First-principles data

With HSE06 on r2SCAN geometries, we obtain for an In atom (with a share of the trapped electrons; neighbours O at 2.11, 2.16, 2.19 and 2.44 Å; nearest metal Ga at 2.57 Å; 1.87 Å from the defect) at an O vacancy with one H 2.4 Å away (charge -1; as H on metal; the missing O was bonded to 1 In and 2 Ga; the metals nearest to the vacant site are Ga at 1.3 Å, In at 1.9 Å, Ga at 2.2 Å, Ga at 3.6 Å and In at 3.6 Å) in amorphous In-Ga-O with In:Ga = 1:1 (remark: such values missed their lab check, which had only other elements; a learned potential made the glass; metals trap two of the electrons, and in HSE06 such forms are almost never as stable as charge +1) a ¹¹⁵In quadrupolar coupling constant C_Q of -387 MHz and a quadrupolar asymmetry of 0.70.
With PBE0-D3(BJ)/SMD//B3LYP-D4, we obtain for wet-chemical scission of the organosilicate low-k model compound Si(OSiH3)2(OH)–CH3 at its Si–C bond by two molecules of HF in aqueous medium (extra explicit H2O: 3, etchant: 1 mol/L, preassociated, mechanism: associative, path: alternative to lowest found) (remark: this method missed its lab check) a ΔG‡(25 °C, largest rise from reactants or any earlier minimum) of 179.5 kJ mol⁻¹.
Calculations on cleavage of free SbCl2(NiPr2)⁺ into SbCl2 and NiPr2 with the charge remaining on SbCl2 with ωB97M-V//ωB97X-D3(BJ) (remark: not checked against measurements; the ion is at best metastable) yield a fragmentation energy at 0 K of 2.96 eV.
With r2SCAN, we obtain for Mn substituting for Si at the coincidence interface of C54 TiSi2(001) with Ru(0001) (substituting on the most compressed Si site, one solute atom per 0.79 nm², matched at 1:3 surface cells, rotated by 29.9°, Ru strained by 2% and 1.4%, with a the shortest axis and c the longest) (remark: not checked against measurements; an idealized interface, with no sites tried inside the Ru) an energy of the segregated solute minus that of the solute on a substitutional site in bulk TiSi2 of -0.71 eV.
Calculations on the reaction In-O + H2 → In-H + H-O of one molecule with one In-O bond in InGaZnO4 with an amorphous structure (at the bond with the lowest-energy activated complex found) with rev-vdW-DF2 on r2SCAN+rVV10 geometries (remark: barely checked against measurements; a learned potential made the glass; probably about 0.2 eV too low, to judge by coupled cluster on molecules; the search is unsure in glasses with a metal; reducing the cations instead may be far more favourable) yield an ETS − E(lowest state of the molecule beside the bond) of 0.18 eV.
Calculations on interstitial Br in TiSi2 in Cmcm (most stable site, Br takes a site of Si and pushes that atom out, Br next to 6 Ti and 7 Si, host Si displaced off the lattice sites, Br taken from HBr with release of H2) with r2SCAN+rVV10 on rescaled r2SCAN geometries (remark: not checked against measurements; the lowest interstitial has a host atom off its site, which may take a high barrier to reach) yield a dissolution energy neglecting zero-point vibrations of 7.77 eV and a solution energy including r2SCAN zero-point energy of 7.77 eV.
Calculations on the Σ3 (112)[1-10] symmetric tilt grain boundary in fcc Ir (tension ⊥ GB, T = 0 K, fixed lateral cell, 32-site bicrystal, min. width 2.7 Å, GB–GB distance 13 Å, E_cut 450 eV, ε vs. clean bicrystal length, tension > 0) with r2SCAN yield a σn at ε = 0% of 0.2 GPa, a σn at ε = 3% of 15.7 GPa, a σn at ε = 6% of 25.7 GPa, a σn at ε = 9% of 31.6 GPa, a σn at ε = 12% of 36.3 GPa and a σn at ε = 12.75% of 36.5 GPa.
Calculations on hydrogen at an interstitial site next to calcium incorporated on the aluminum sublattice in α-Al2O3 in R-3c, no. 167 (charge -1, spin 1/2, about C1 symmetry, nucleus: O with 3 Al at 1.84 to 1.92 Å, 1 H at 2.00 Å and 1 Ca at 2.29 Å, 2.0 Å from the atom with the most spin) with r2SCAN on HSE06 geometries (remark: this charge is never the stable one) yield a nuclear quadrupole coupling constant of ¹⁷O of 3.17 MHz and a Voronoi atomic spin population ρ of 0.077 electrons.
Calculations on TS2 for H3O⁺-promoted hydrolytic cleavage of the Si–O bond of SiF3–OSi(OH)3, a cluster model of SiO2, in water (4 further explicit waters, etchant at 1 mol/L, associative path; at this point: H transfer) with ωB97M-V/SMD//B3LYP-D4 yield a Si-O WBO (bond to leaving group) of 0.68, a net atomic charge of the silicon centre from intrinsic atomic orbitals of 2.04 e and a leaving O atom charge (IAO) of -1.03 e.
With LAK with a full core hole on r2SCAN geometries, we obtain for an O atom (of a hydroxyl; neighbours Ga at 2.05 Å (which has 6 O), Ga at 2.12 Å (5 O), Ga at 2.19 Å (5 O); H at 0.979 Å; 0.98 Å from the defect) at interstitial H (charge +1; as a hydroxyl; nearest metals Ga at 2.5 Å, Ga at 2.5 Å, Ga at 2.6 Å, Ga at 2.8 Å and Ga at 2.8 Å) in amorphous Ga2O3 (1 eV broadening, energy scale calibrated to ZnO's measured peak) (remark: not checked against measurements; a learned potential made the glass) a σ_abs at the only O K-edge peak of 1.81 Mb.
Calculations on a bilayer of HfSSe (S-Hf-Se from the bottom) on GaSe in AbbA BcA stacking (sites lettered from the bottom, anions in capitals, strained to a common lattice) with r2SCAN+rVV10 (remark: not checked against measurements) yield a vdW gap d_vdW (atomic plane to atomic plane) of 3.177 Å, an electrostatic potential step Δφ across the slab (vacuum above minus below) of -76.9 mV, an interlayer C-mode frequency (rigid-layer approximation) of 13.4 cm-1, a layer-breathing phonon frequency with the layers treated as rigid of 26.9 cm-1 and an electron transfer from the bottom layer to the top layer of 0.44 ×10¹² cm⁻².
Calculations on a Ga atom (bonded to 4 O at 1.80 to 1.87 Å) in amorphous In-Ga-O with In:Ga = 1:5 (pristine structure from quench run 3) with r2SCAN with semicore states (remark: such values missed their lab check; a learned potential made the glass) yield a C_Q(⁷¹Ga) of -25.2 MHz.